First-principles data

compound, case, theory, remark, result
C_Ga centre near the interface of Al2O3-capped GaN(0001), "3.3 Å from the Al2O3/Ga-face GaN(0001) interface (interface 1), on the GaN side", HSE06 hybrid DFT, one site in one model; one charge is only metastable; includes a wider rearrangement of the stack; involves a charge at which the stack's own anions bond to each other; an unsure charge correction; this method missed its lab check, transition level above valence band of GaN (+5/+4) -0.22 eV
O vacancy near the SiO2/polar-GaN interfaces, "1.4 Å deep in a-SiO2 on N-face GaN (000-1), interface 2", HISS, one site in one model; a metastable level in HSE06; the same calculation in HSE06 missed its lab check, transition level above valence band of GaN (+1/0) 1.56 eV
N vacancy near the Si3N4/polar-GaN interfaces, "1.5 Å deep in a-Si3N4 on Ga-face GaN (0001), interface 1", r2SCAN meta-GGA, one site in one model; the defect moves or rebonds away from this site; the same calculation in HSE06 missed its lab check, transition level above valence band of GaN (+1/-1) 1.67 eV
interstitial H near the interface of Al2SiO5 on GaN(0001), "2.8 Å into the amorphous Al2SiO5 from interface 2, the N face, (000-1), of GaN against Al2SiO5, bonded to 1 O at charge +1, bonded to 1 Al at charge -1", r2SCAN meta-GGA, one site in one model; a metastable level in HSE06; the same calculation in HSE06 missed its lab check, transition level above valence band of GaN (0/-1) 0.92 eV